Simulation summary

hybrid DFT (HSE06) predicts that an Ir_Si center in alpha-quartz silica [P3₂21, #154] (overall spin moment 0 μB when the defect charge is +1, 1 μB when it is 0, metastable arrangement when it is 0) (remark: such values missed their lab check) has a relaxation energy (charge +1, from the geometry of charge 0) of 1.25 eV, a Huang Rhys factor (charge +1, from the geometry of charge 0) of 46, an effective phonon energy (charge +1, along the +1/0 configuration coordinate) of 21 meV, a relaxation energy (charge 0, from the geometry of charge +1) of 1.50 eV, a Huang Rhys factor (charge 0, from the geometry of charge +1) of 46 and an effective phonon energy (charge 0, along the +1/0 configuration coordinate) of 27 meV. HISS gives a S_C center in 4H-silicon carbide (at a hexagonal (h) C lattice site, total spin moment 1 μB in the +1 charge state and 0 μB in the 0 charge state) (remark: such values missed their lab check) a relaxation energy (charge +1, from the geometry of charge 0) of 0.68 eV, a Huang Rhys factor (charge +1, from the geometry of charge 0) of 12, an effective phonon energy (charge +1, along the +1/0 configuration coordinate) of 54 meV, a relaxation energy (charge 0, from the geometry of charge +1) of 0.46 eV, a Huang Rhys factor (charge 0, from the geometry of charge +1) of 7.2 and an effective phonon energy (charge 0, along the +1/0 configuration coordinate) of 57 meV. hybrid DFT (HSE06) predicts that Re on Ga's site in wurtzite GaN [P63mc] (net spin 0 μB at charge +4 and 1 μB at charge +3) (remark: an unsure charge correction; such values missed their lab check) has a relaxation energy (charge +4, from the geometry of charge +3) of 0.60 eV, a Huang Rhys factor (charge +4, from the geometry of charge +3) of 12, an effective phonon energy (charge +4, along the +4/+3 configuration coordinate) of 44 meV, a relaxation energy (charge +3, from the geometry of charge +4) of 0.62 eV, a Huang Rhys factor (charge +3, from the geometry of charge +4) of 12 and an effective phonon energy (charge +3, along the +4/+3 configuration coordinate) of 45 meV. DD-r2SCAN predicts that Ti on Si's site in beta-Si3N4 [P63/m] (net spin 0 μB at charge 0 and 1 μB at charge -1) (remark: such values missed their lab check) has a relaxation energy (charge 0, from the geometry of charge -1) of 0.82 eV, a Huang Rhys factor (charge 0, from the geometry of charge -1) of 10, an effective phonon energy (charge 0, along the 0/-1 configuration coordinate) of 72 meV, a relaxation energy (charge -1, from the geometry of charge 0) of 0.81 eV, a Huang Rhys factor (charge -1, from the geometry of charge 0) of 10 and an effective phonon energy (charge -1, along the 0/-1 configuration coordinate) of 69 meV. DD-r2SCAN predicts that a C_O center in monoclinic hafnium oxide [P2₁/c, #14] (oxygen site having 4 hafnium neighbours, mean distance 2.20 Å, excess of spin-up over spin-down worth 0 μB at charge 0 and 1 μB at charge -1) (remark: one charge is never the lowest (negative U); a lower electronic state was found; such values missed their lab check) has a relaxation energy (charge 0, from the geometry of charge -1) of 2.01 eV. DFT (r2SCAN) gives a vacancy of Si next to interstitial Li in diamond cubic Si [Fd-3m] (net spin 3 μB at charge 0 and 2 μB at charge -1) (remark: the spin is unsure; such values missed their lab check) a relaxation energy (charge 0, from the geometry of charge -1) of 0.13 eV, a Huang Rhys factor (charge 0, from the geometry of charge -1) of 6.7, an effective phonon energy (charge 0, along the 0/-1 configuration coordinate) of 20 meV, a relaxation energy (charge -1, from the geometry of charge 0) of 0.08 eV, a Huang Rhys factor (charge -1, from the geometry of charge 0) of 3.7 and an effective phonon energy (charge -1, along the 0/-1 configuration coordinate) of 22 meV. HISS predicts that an Ag_Ti center in rutile (titanium dioxide) (net spin moment: 0 μB for charge +1, 1 μB for charge 0) (remark: the same atoms are lower as another defect; depends on the cell's size; such values missed their lab check) has a relaxation energy (charge +1, from the geometry of charge 0) of 0.92 eV, a Huang Rhys factor (charge +1, from the geometry of charge 0) of 14, an effective phonon energy (charge +1, along the +1/0 configuration coordinate) of 57 meV, a relaxation energy (charge 0, from the geometry of charge +1) of 1.04 eV, a Huang Rhys factor (charge 0, from the geometry of charge +1) of 16 and an effective phonon energy (charge 0, along the +1/0 configuration coordinate) of 59 meV. HISS predicts that a Hf_C center in C (carbon) [Fd3̄m, #227] (net spin moment: 1 μB for charge +1, 0 μB for charge 0) (remark: such values missed their lab check) has a relaxation energy (charge +1, from the geometry of charge 0) of 0.32 eV, a Huang Rhys factor (charge +1, from the geometry of charge 0) of 8.3, an effective phonon energy (charge +1, along the +1/0 configuration coordinate) of 39 meV, a relaxation energy (charge 0, from the geometry of charge +1) of 0.33 eV, a Huang Rhys factor (charge 0, from the geometry of charge +1) of 7.8 and an effective phonon energy (charge 0, along the +1/0 configuration coordinate) of 42 meV. DFT (r2SCAN) gives a Coᵢ center in α-alumina (net spin moment: 3 μB for charge +2, 2 μB for charge +1) (remark: such values missed their lab check) a relaxation energy (charge +2, from the geometry of charge +1) of 1.20 eV, a Huang Rhys factor (charge +2, from the geometry of charge +1) of 14, an effective phonon energy (charge +2, along the +2/+1 configuration coordinate) of 77 meV, a relaxation energy (charge +1, from the geometry of charge +2) of 1.20 eV, a Huang Rhys factor (charge +1, from the geometry of charge +2) of 14 and an effective phonon energy (charge +1, along the +2/+1 configuration coordinate) of 78 meV. DFT (r2SCAN) predicts that a vacancy of N in wurtzite AlN [P63mc] (net spin 0 μB at charge +1 and 1 μB at charge 0) (remark: such values missed their lab check) has a relaxation energy (charge +1, from the geometry of charge 0) of 0.94 eV, a Huang Rhys factor (charge +1, from the geometry of charge 0) of 18, an effective phonon energy (charge +1, along the +1/0 configuration coordinate) of 45 meV, a relaxation energy (charge 0, from the geometry of charge +1) of 0.92 eV, a Huang Rhys factor (charge 0, from the geometry of charge +1) of 17 and an effective phonon energy (charge 0, along the +1/0 configuration coordinate) of 46 meV. HISS predicts that a Fᵢ center in monoclinic zirconia [P2₁/c, #14] (overall spin moment 1 μB when the defect charge is 0, 0 μB when it is -1, metastable arrangement when it is -1) (remark: such values missed their lab check) has a relaxation energy (charge 0, from the geometry of charge -1) of 1.72 eV, a Huang Rhys factor (charge 0, from the geometry of charge -1) of 48, an effective phonon energy (charge 0, along the 0/-1 configuration coordinate) of 32 meV, a relaxation energy (charge -1, from the geometry of charge 0) of 1.95 eV, a Huang Rhys factor (charge -1, from the geometry of charge 0) of 50 and an effective phonon energy (charge -1, along the 0/-1 configuration coordinate) of 36 meV. HISS gives a Cu_In center in cubic indium oxide (6-fold O-coordinated In site, mean distance 2.19 Å, total magnetic moment 2 μB for q = 0 and 1 μB for q = -1, metastable configuration for q = 0) (remark: such values missed their lab check) a relaxation energy (charge 0, from the geometry of charge -1) of 0.96 eV, a Huang Rhys factor (charge 0, from the geometry of charge -1) of 24, an effective phonon energy (charge 0, along the 0/-1 configuration coordinate) of 36 meV, a relaxation energy (charge -1, from the geometry of charge 0) of 1.13 eV, a Huang Rhys factor (charge -1, from the geometry of charge 0) of 32 and an effective phonon energy (charge -1, along the 0/-1 configuration coordinate) of 31 meV. DD-r2SCAN predicts that a nearest-neighbor V_Ga–V_O pair in InGaZnO₄ (IGZO) [P2/m, #10] (cation-ordered structure, O site coordinated by 2 Ga + 2 Zn, average distance 1.99 Å, total magnetic moment 1 μB for q = +2 and 2 μB for q = +1, metastable configuration for q = +2) (remark: may be a broken-symmetry spin state; one charge is never the lowest (negative U); such values missed their lab check) has a relaxation energy (charge +2, from the geometry of charge +1) of 1.10 eV, a Huang Rhys factor (charge +2, from the geometry of charge +1) of 34, an effective phonon energy (charge +2, along the +2/+1 configuration coordinate) of 27 meV, a relaxation energy (charge +1, from the geometry of charge +2) of 1.18 eV, a Huang Rhys factor (charge +1, from the geometry of charge +2) of 34 and an effective phonon energy (charge +1, along the +2/+1 configuration coordinate) of 31 meV. DFT (r2SCAN) gives a nearest-neighbor B_Ge–V_Si pair in zinc-blende SiGe (chemically ordered alloy, total spin moment of 1 μ_B in the 0 charge state and 2 μ_B in the -1 charge state) (remark: the spin is unsure; such values missed their lab check) a relaxation energy (charge 0, from the geometry of charge -1) of 0.05 eV, a Huang Rhys factor (charge 0, from the geometry of charge -1) of 4.8, an effective phonon energy (charge 0, along the 0/-1 configuration coordinate) of 10 meV, a relaxation energy (charge -1, from the geometry of charge 0) of 0.09 eV, a Huang Rhys factor (charge -1, from the geometry of charge 0) of 7.4 and an effective phonon energy (charge -1, along the 0/-1 configuration coordinate) of 12 meV.